Simulation summary

With B2GP-PLYP-D3(BJ)//ωB97X-D3(BJ), we obtain for the removal of OH from gaseous WF4(OH) to leave WF4 (remark: not checked against measurements) a bond dissociation energy (BDE) at 0 K of 4.01 eV.

With ωB97M-V//ωB97X-D3(BJ), we obtain for the vapor-phase elimination of atomic H from GaH2F to give GaHF (remark: not checked against measurements) a bond dissociation energy (BDE) at 0 K of 3.32 eV.

Calculations on the gas-phase dissociation Ni(MeCp)2 → Ni(MeCp) + MeCp with r²SCAN-D4//ωB97X-D3(BJ) (remark: not checked against measurements) yield a bond dissociation energy (BDE) at 0 K of 3.80 eV.

Calculations on the gas-phase dissociation W(CO)5(NCMe) → W(CO)5 + MeCN (NCMe: acetonitrile) with r²SCAN-D4//ωB97X-D3(BJ) (remark: not checked against measurements) yield a bond dissociation energy (BDE) at 0 K of 1.58 eV.

Calculations on the vapor-phase elimination of atomic Cl from SiCl3(NSi2H6) to give SiCl2(NSi2H6) with B2GP-PLYP-D3(BJ)//ωB97X-D3(BJ) (remark: not checked against measurements) yield a bond dissociation energy (BDE) at 0 K of 4.72 eV.

Calculations on the removal of GeH3 from gaseous Si(GeH3)Cl3 to leave SiCl3 with CCSD(T)//ωB97X-D3(BJ) (remark: not checked against measurements) yield a bond dissociation energy (BDE) at 0 K of 3.20 eV.

Calculations on the gas-phase dissociation BF3(SMe2) → BF2(SMe2) + F with CCSD(T)//ωB97X-D3(BJ) (remark: not checked against measurements) yield a bond dissociation energy (BDE) at 0 K of 7.22 eV.

Calculations on the vapor-phase elimination of atomic H from SnH2I2 to give SnHI2 with PBE0-D3(BJ)//ωB97X-D3(BJ) (remark: not checked against measurements) yield a bond dissociation energy (BDE) at 0 K of 2.76 eV.

With ωB97M-V//ωB97X-D3(BJ), we obtain for the removal of CO from gaseous Mo(CO)2(NH3) to leave Mo(CO)(NH3) (remark: not checked against measurements; a ground state's spin is unsure) a bond dissociation energy (BDE) at 0 K of 1.70 eV.

Calculations on the vapor-phase elimination of atomic H from NHBr2 to give NBr2 with PBE0-D3(BJ)//ωB97X-D3(BJ) (remark: not checked against measurements) yield a bond dissociation energy (BDE) at 0 K of 3.31 eV.

With r²SCAN-D4//ωB97X-D3(BJ), we obtain for the removal of NSi2H6 from gaseous SiCl3(NSi2H6) to leave SiCl3 (remark: not checked against measurements) a bond dissociation energy (BDE) at 0 K of 4.56 eV.

With B2GP-PLYP-D3(BJ)//ωB97X-D3(BJ), we obtain for the gas-phase dissociation MoO2EtCl → MoO2Et + Cl (remark: not checked against measurements) a bond dissociation energy (BDE) at 0 K of 4.46 eV.

With ωB97M-V//ωB97X-D3(BJ), we obtain for the gas-phase dissociation Nb(NtBu)H3 → NbH3 + NtBu (remark: not checked against measurements; unsure, as CCSD(T) disagrees; a structure keeps a stray imaginary mode) a bond dissociation energy (BDE) at 0 K of 5.77 eV.

Calculations on the gas-phase dissociation WCl5(SMe) → WCl4(SMe) + Cl with ωB97M-V//ωB97X-D3(BJ) (remark: not checked against measurements) yield a bond dissociation energy (BDE) at 0 K of 1.63 eV.

Calculations on the gas-phase dissociation B(NMe2)2 → B(NMe2) + NMe2 with CCSD(T)//ωB97X-D3(BJ) (remark: not checked against measurements) yield a bond dissociation energy (BDE) at 0 K of 3.22 eV.

Calculations on the vapor-phase elimination of atomic H from AsH2(OH) to give AsH(OH) with B2GP-PLYP-D3(BJ)//ωB97X-D3(BJ) (remark: not checked against measurements) yield a bond dissociation energy (BDE) at 0 K of 2.84 eV.

With ωB97M-V//ωB97X-D3(BJ), we obtain for the gas-phase dissociation MoOClBr → MoClBr + O (remark: not checked against measurements) a bond dissociation energy (BDE) at 0 K of 6.51 eV.

With r²SCAN-D4//ωB97X-D3(BJ), we obtain for the gas-phase dissociation Si(OH)(OEt) → Si(OEt) + OH (remark: not checked against measurements) a bond dissociation energy (BDE) at 0 K of 5.16 eV.

With CCSD(T)//ωB97X-D3(BJ), we obtain for the vapor-phase elimination of atomic Br from NH2Br to give NH2 (remark: not checked against measurements) a bond dissociation energy (BDE) at 0 K of 2.11 eV.

With r²SCAN-D4//ωB97X-D3(BJ), we obtain for the gas-phase dissociation AsO2F → AsOF + O (remark: not checked against measurements) a bond dissociation energy (BDE) at 0 K of 2.81 eV.

With PBE0-D3(BJ)//ωB97X-D3(BJ), we obtain for the gas-phase dissociation HI → I + H (remark: not checked against measurements) a bond dissociation energy (BDE) at 0 K of 2.93 eV.

Calculations on the gas-phase dissociation Ru(allyl)Cl(CO)2 → Ru(allyl)(CO)2 + Cl with ωB97M-V//ωB97X-D3(BJ) (remark: not checked against measurements) yield a bond dissociation energy (BDE) at 0 K of 3.08 eV.

Calculations on the gas-phase dissociation B(GeH3)Cl2 → B(GeH3)Cl + Cl with PBE0-D3(BJ)//ωB97X-D3(BJ) (remark: not checked against measurements) yield a bond dissociation energy (BDE) at 0 K of 5.03 eV.

With r²SCAN-D4//ωB97X-D3(BJ), we obtain for the gas-phase dissociation Ru(tBu-dad) → Ru + tBu-dad (tBu-dad: 1,4-di-tert-butyl-1,4-diazabutadiene) (remark: not checked against measurements; a ground state's spin is unsure; an atom's spin-orbit lowering may be too small) a bond dissociation energy (BDE) at 0 K of 2.76 eV.

With B2GP-PLYP-D3(BJ)//ωB97X-D3(BJ), we obtain for H atom loss from gas-phase CH2=CF to form C2HF (parent molecule: 1-fluorovinyl radical) (remark: not checked against measurements) a bond dissociation energy (BDE) at 0 K of 2.10 eV.

Calculations on the gas-phase dissociation HfCp2(OMe) → HfCp2 + OCH3 with B2GP-PLYP-D3(BJ)//ωB97X-D3(BJ) (remark: not checked against measurements; a ground state's spin is unsure) yield a bond dissociation energy (BDE) at 0 K of 5.15 eV.

Calculations on the gas-phase dissociation SnCl2(OtBu) → SnCl2 + OtBu with ωB97M-V//ωB97X-D3(BJ) (remark: not checked against measurements) yield a bond dissociation energy (BDE) at 0 K of 1.41 eV.

Calculations on the gas-phase dissociation AlH(OMe)2 → AlH(OMe) + OCH3 with PBE0-D3(BJ)//ωB97X-D3(BJ) (remark: not checked against measurements) yield a bond dissociation energy (BDE) at 0 K of 4.61 eV.

Calculations on the removal of OCH2CF3 from gaseous SiH3(OCH2CF3) to leave SiH3 with B2GP-PLYP-D3(BJ)//ωB97X-D3(BJ) (remark: not checked against measurements) yield a bond dissociation energy (BDE) at 0 K of 4.77 eV.

With PBE0-D3(BJ)//ωB97X-D3(BJ), we obtain for the gas-phase dissociation SiF3(dmp) → SiF3 + dmp (dmp: 3-dimethylaminopropyl) (remark: not checked against measurements) a bond dissociation energy (BDE) at 0 K of 4.22 eV.

With B2GP-PLYP-D3(BJ)//ωB97X-D3(BJ), we obtain for the gas-phase dissociation MgCpBr → MgBr + Cp (remark: not checked against measurements) a bond dissociation energy (BDE) at 0 K of 3.58 eV.

Calculations on the removal of OH from gaseous C(OH)2 to leave C(OH) with CCSD(T)//ωB97X-D3(BJ) (remark: not checked against measurements) yield a bond dissociation energy (BDE) at 0 K of 4.64 eV.